[r²SCAN+U] MnGeO₄ (Cmmm): elastic shear modulus = 139 GPa, Young's modulus E = 352 GPa, Poisson coefficient = 0.27, ρ = 5.70 g/cm3, modulus of hydrostatic compression = 248 GPa, A_U = 1.9
[DFT-r2SCAN] K₂Ag₄S₃ (C2/m): compression modulus = 38 GPa
[r²SCAN+rVV10] Rb₂Cu₂PdBr₆ (C2/m): E above hull = 16 meV atom⁻¹, E_coh per atom = 3.08 eV/atom, ρ = 4.72 g/cm3
[DFT-r2SCAN] Ca₂Ni₃IrAs₄ (P4̄m2): number of electrons in occupied 3d states per Ni atom = 8.9, occupied Ni 3d band center relative to the Fermi level = -2.26 eV, number of electrons in occupied 5d states per Ir atom = 8.1, occupied Ir 5d band center relative to the Fermi level = -3.16 eV, number of electrons in occupied 4s states per As atom = 1.7, occupied As 4s band center relative to the Fermi level = -11.89 eV